DFT results

Crystal, Symmetry, System, Method, Result
Ba5O6Sc, "C2/m, No. 12", -, r²SCAN, electrical resistivity due to phonon scattering at room temperature in the direction of highest conductivity (r²SCAN plus any spin-orbit coupling correction) 42.32 μΩ-cm
Al8Si, "I4/mmm, No. 139", -, r²SCAN, electrical resistivity due to phonon scattering at room temperature in the direction of highest conductivity (r²SCAN plus any spin-orbit coupling correction) 4.33 μΩ-cm
π-Al9FeMg3Si5, -, -, r²SCAN, electrical resistivity due to phonon scattering at room temperature in the direction of highest conductivity (r²SCAN plus any spin-orbit coupling correction) 47.30 μΩ-cm
cubic Laves phase Al2Sc, -, -, r²SCAN, electrical resistivity due to phonon scattering at room temperature in the direction of highest conductivity (r²SCAN plus any spin-orbit coupling correction) 16.14 μΩ-cm
Nb2CuSi2, C2/m, spin-orbit: if heavy, r²SCAN, "electrical resistivity due to phonon scattering at room temperature in the direction of highest conductivity (r²SCAN plus any spin-orbit coupling correction) 31.79 μΩ-cm; ratio of worst-direction to best-direction resistivity in r2SCAN, after any SOC correction 1.50; Ziman resistivity ρe-ph at T = 77 K (r²SCAN plus SOC correction, if any) 5.23 μΩ-cm; temperature coefficient of the phonon-limited resistivity at room temperature 0.381 % per K; r2SCAN Drude scattering time τ of electrons at room temperature, including any SOC correction 11.0 fs; plasma frequency (r2SCAN, with any SOC correction) 3.30 eV"
ScNb3C4, Cmmm, -, r²SCAN, electrical resistivity due to phonon scattering at room temperature in the direction of highest conductivity (r²SCAN plus any spin-orbit coupling correction) 26.60 μΩ-cm
Cu2RuY3, "P-3m1, No. 164", spin-orbit: if heavy, r²SCAN, "electrical resistivity due to phonon scattering at room temperature in the direction of highest conductivity (r²SCAN plus any spin-orbit coupling correction) 16.55 μΩ-cm; ratio of worst-direction to best-direction resistivity in r2SCAN, after any SOC correction 1.16; electron-phonon resistivity at 77 K in the Ziman approximation 3.45 μΩ-cm; temperature coefficient of the phonon-limited resistivity at room temperature (r2SCAN, with any spin-orbit correction) 0.349 % per K; r2SCAN Drude scattering time τ of electrons at room temperature, including any SOC correction 10.9 fs; plasma frequency (r2SCAN, with any SOC correction) 4.97 eV"
N4YZr4, "C2/m, No. 12", spin-orbit: if heavy, r²SCAN, "electrical resistivity due to phonon scattering at room temperature in the direction of highest conductivity (r²SCAN plus any spin-orbit coupling correction) 40.73 μΩ-cm; ratio of worst-direction to best-direction resistivity in r2SCAN, after any SOC correction 1.47; Ziman resistivity ρe-ph at T = 77 K (r²SCAN plus SOC correction, if any) 4.42 μΩ-cm; temperature coefficient of the phonon-limited resistivity at room temperature (r2SCAN, with any spin-orbit correction) 0.426 % per K; r2SCAN Drude scattering time τ of electrons at room temperature, including any SOC correction 6.9 fs; plasma frequency (r2SCAN, with any SOC correction) 3.88 eV"
P2Pd2Sr, "I4/mmm, No. 139", -, r²SCAN, electrical resistivity due to phonon scattering at room temperature in the direction of highest conductivity (r²SCAN plus any spin-orbit coupling correction) 13.86 μΩ-cm
TiO, P-62m, -, r²SCAN, electrical resistivity due to phonon scattering at room temperature in the direction of highest conductivity (r²SCAN plus any spin-orbit coupling correction) 23.90 μΩ-cm
N6Zr5, "C2/m, No. 12", -, r²SCAN, electrical resistivity due to phonon scattering at room temperature in the direction of highest conductivity (r²SCAN plus any spin-orbit coupling correction) 36.93 μΩ-cm
C2OTi6, "P42/mnm, No. 136", -, r²SCAN, electrical resistivity due to phonon scattering at room temperature in the direction of highest conductivity (r²SCAN plus any spin-orbit coupling correction) 27.45 μΩ-cm; phonon-limited mass resistivity at room temperature 186.8 μΩ cm g/cm³
Y4Mg3Rh2, P2/m, -, r²SCAN, electrical resistivity due to phonon scattering at room temperature in the direction of highest conductivity (r²SCAN plus any spin-orbit coupling correction) 39.55 μΩ-cm
SiTi2, "I4/mcm, No. 140", -, r²SCAN, electrical resistivity due to phonon scattering at room temperature in the direction of highest conductivity (r²SCAN plus any spin-orbit coupling correction) 17.09 μΩ-cm
PdAsSe, P213, -, r²SCAN, electrical resistivity due to phonon scattering at room temperature in the direction of highest conductivity (r²SCAN plus any spin-orbit coupling correction) 38.15 μΩ-cm
H2Li2Pd, "I4/mmm, No. 139", -, r²SCAN, electrical resistivity due to phonon scattering at room temperature in the direction of highest conductivity (r²SCAN plus any spin-orbit coupling correction) 7.42 μΩ-cm